First-principles data

Ti5InSb2 in I4/mcm; r2SCAN, Reuss's bound at 300 K; Reuss bulk modulus KR at 300 K (r2SCAN): 114.7 GPa
intermetallic BaPd2Sn in #59; r2SCAN+rVV10, from the Fermi surface; average unscreened plasma frequency: 4.13 eV
Heusler Pd2MnSb in Fm-3m; r2SCAN; second-highest principal plasma energy divided by the highest: 1; solar absorptance of a flat surface: 45 %; luminous transmittance in daylight (10 nm film): 29 %; LSPR quality factor −ε′/ε″ (λ = 633 nm): 0.00; optical reflectance for 633 nm light: 44 %; polarization-dependent reflectance difference (633 nm): 0 points
Bi2MgTiO6 (bismuth magnesium titanate) in #146; r2SCANh; computed band-gap energy: 3.9 eV